MoNiP (P-62m, No. 189), r2SCAN structure / LAK + Boltzmann transport with a constant mean free path (remark: the same calculation in r2SCAN missed its lab check) / apparent carrier conc. n_Hall at 295 K (from magnitude of avg. R_H): 1.03 ×10²² cm⁻³ / Hall mobility at 295 K divided by the mean free path in nm: 3.62 cm²/(V s)
Pt3Ge2 (Cmcm), r2SCAN structure, axes a < c < b / r2SCAN + Boltzmann transport with a constant mean free path (remark: this method missed its lab check) / apparent carrier conc. n_Hall at 295 K (from magnitude of avg. R_H): 15.3 ×10²² cm⁻³ / Hall mobility at 295 K divided by the mean free path in nm: 0.314 cm²/(V s)